At the r2SCAN meta-GGA level, Nb2MoO8 in Cm shows a formation energy per atom of -2.57 eV/atom.

According to PET-MAD-S 1.6 (machine-learned potential), Zr7NbPd2 in Amm2 has a formation energy per atom of -0.24 eV/atom.

According to DFT-LDA, Al<sub>2</sub>GaB<sub>2</sub>N<sub>5</sub> in Cm (remark: doubtful: it includes the strain energy of another functional's geometry) has a formation energy per atom of -1.23 eV/atom.

According to PET-MAD-S 1.6 (machine-learned potential), In<sub>2</sub>Rh in I4/mcm (remark: doubtful) has a formation energy per atom of -0.43 eV/atom.

According to r2SCAN+D3(BJ), CaHN in I4mm has a formation energy per atom of -0.94 eV/atom.

At the HSE06 hybrid DFT level, V3Mo3Al2C4 in P-3m1 shows a formation energy per atom of -0.34 eV/atom.

According to MS1, MoVC in P31m (remark: doubtful: it includes the strain energy of another functional's geometry) has a formation energy per atom of -0.31 eV/atom.

At the DFT (PBEsol) level, PbHg<sub>2</sub>Sn<sub>3</sub>S<sub>6</sub> in P-31m shows a formation energy per atom of -0.30 eV/atom.

According to rev-vdW-DF2, Zr6RuAlC4 in P-6m2 (remark: doubtful: it includes the strain energy of another functional's geometry) has a formation energy per atom of -0.77 eV/atom.

At the r2SCAN meta-GGA level, Au4Cu in I4/mmm shows a formation energy per atom of -0.03 eV/atom.

According to DFT (PBEsol), HfSn<sub>2</sub>GeN<sub>4</sub> in Cm (remark: doubtful: two programs disagree under PBEsol) has a formation energy per atom of -0.40 eV/atom.

At the r2SCAN+SOC level, W3P in Pm-3n shows a formation energy per atom of 0.28 eV/atom.

According to r2SCAN+SOC, ScMoN3 in Pmc21 has a formation energy per atom of -0.95 eV/atom.

According to DFT (PBEsol), CuInSb in P3m1 has a formation energy per atom of 0.10 eV/atom.

At the r2SCAN+SOC level, Zr<sub>2</sub>CTe in P6<sub>3</sub>/mmc shows a formation energy per atom of -1.08 eV/atom.

At the r2SCAN meta-GGA level, RhAl<sub>2</sub>Au<sub>3</sub>S<sub>6</sub> in C2/m shows a formation energy per atom of -0.79 eV/atom.

At the optB88-vdW level, Y<sub>4</sub>NS<sub>3</sub> in I4/mmm shows a formation energy per atom of -2.27 eV/atom.

At the DFT-LDA level, InSnAu<sub>4</sub> in Cmmm (remark: doubtful: it relaxed to a cell whose proportions differ from the given one's by over 8%) shows a formation energy per atom of -0.12 eV/atom.

According to DFT-LDA, YLa<sub>3</sub>O in Pm-3m has a formation energy per atom of -1.26 eV/atom.

At the SCAN level, Al<sub>3</sub>Ga<sub>2</sub>CuY<sub>3</sub> in P-62m shows a formation energy per atom of -0.69 eV/atom.

At the optB86b-vdW level, LuSbO<sub>4</sub> in I4<sub>1</sub>/a shows a formation energy per atom of -2.54 eV/atom.

In experiments on FeAs2 (Pnnm), the formation enthalpy is -44 kJ/mol (orthorhombic). At the MACE-MPA-0 (machine-learned potential) level, FeAs2 in Pnnm shows a formation energy per atom of -0.26 eV/atom.

At the DFT (PBEsol) level, Sb<sub>4</sub>O<sub>2</sub>S<sub>2</sub>TeSe in Cm (remark: doubtful: it includes the strain energy of another functional's geometry) shows a formation energy per atom of -0.53 eV/atom.

According to r2SCAN meta-GGA, Zn<sub>2</sub>MgS<sub>2</sub>Te in P3m1 has a formation energy per atom of -1.01 eV/atom.

According to r2SCAN meta-GGA, CuPdSi<sub>2</sub> in P4/mmm has a formation energy per atom of 0.05 eV/atom.

At the PET-OMat-S (machine-learned potential) level, Ga<sub>2</sub>Na<sub>2</sub>SeTe<sub>3</sub> in C2 shows a formation energy per atom of -0.66 eV/atom.

At the SevenNet-0 (machine-learned potential) level, MgCd2HgS4 in Pm shows a formation energy per atom of -0.70 eV/atom.

At the r2SCAN meta-GGA level, WSiC<sub>2</sub> in Pmc2<sub>1</sub> shows a formation energy per atom of 0.30 eV/atom.

At the DFT (PBEsol) level, ZrNiZnAl in P-6m2 shows a formation energy per atom of -0.49 eV/atom.

According to WC, Sn<sub>3</sub>HfS<sub>8</sub> in P2 (remark: doubtful: it includes the strain energy of another functional's geometry) has a formation energy per atom of -0.58 eV/atom.

According to HSE06 hybrid DFT, PbCdGe<sub>2</sub>P<sub>4</sub> in I-4 has a formation energy per atom of 0.05 eV/atom.

According to HSE06 hybrid DFT, GaAuTe<sub>2</sub> in I-42d has a formation energy per atom of -0.33 eV/atom.